Computed values

InGaAlBAsN3 [#1] was studied in DFT-r2SCAN, where its average electron effective mass equals 0.24 mₑ.
Zr2RuIn [#123] was studied in DFT-PBEsol, where its bulk modulus B0 equals 127 GPa.
potassium hexafluorostannate (K2SnF6) [#162] was studied in DFT-r2SCAN, where its D_calc equals 3.240 g/cm^3, its average distance from each atom to its closest neighbor equals 2.125 Å, its cell parameter a equals 6.108 Å, its unit-cell parameter c equals 4.930 Å and its ⟨d⟩ from the K site to its 6 NNs equals 2.636 Å.
KBa2ReO6 [#225] was studied in vdW-DF-cx (remark: without LO-TO splitting), where its maximum zone-center phonon frequency (no LO-TO splitting) equals 850 cm⁻¹.